First-principles data

low-density non-crystalline InGaZnO₄ (mass density 5.53 g/cm³), O atom (bonded to 3 In at 2.04 to 2.13 Å), defect-free, quenched sample 7 by DFT (r2SCAN) (remark: such values missed their lab check; a learned potential made the glass) → oxygen-17 quadrupolar coupling C_Q 4.97 MHz, η (EFG) 0.28